Computed values

formula & system & functional & remark & result \\
\hline
hafnon (hafnium silicate) & diffusion of interstitial Sb, path: the lowest for long-range travel along one line, charge +3 & HSE06 hybrid DFT & a rival form or path lies close; not checked against measurements & activation volume for migration (positive when the barrier increases with pressure) -2.4 Å3; biaxial strain sensitivity of the activation energy for migration, (001) plane, tension positive 17 meV/%; change in migration barrier per unit tensile strain, uniaxial stress along [100] 8 meV/% \\
the gas-phase oxidative addition IrCp + NH3 → IrH(NH2)Cp & - & CCSD(T)//ωB97X-D3(BJ) & the same calculation in ωB97M-V missed its lab check on transition metals' reaction enthalpies; strong spin-orbit coupling is left out & enthalpy change of the reaction at 298 K -317.2 kJ/mol \\